Calculated properties

At the r²SCAN ΔSCF on r²SCAN+rVV10 geometries level, a Hf atom (in C11H13Hf; bonded to 11 C, and to O of the surface) of the adsorbed product of the step O-H* + HfCp2Me2 → O-Hf(C5H5)2Me* + CH4 on hydroxyl-covered monoclinic HfO2(-111) with OH densities of 2.3 nm⁻² (terminal) and 2.3 nm⁻² (bridging) (adsorbate coverage of 0.76 per nm²) (remark: not checked against measurements; the product may have lower forms; less sure for a transition metal in a compound) shows a core-level Hf 4f7/2 binding-energy shift (relative to Hf bonded to 12 C in gaseous HfCp2Me2) of -0.29 eV, an initial-state part of the Hf 4f7/2 shift (relative to Hf bonded to 12 C in gaseous HfCp2Me2) of 0.63 eV and a final-state (screening) part of the Hf 4f7/2 shift (relative to Hf bonded to 12 C in gaseous HfCp2Me2) of -0.92 eV.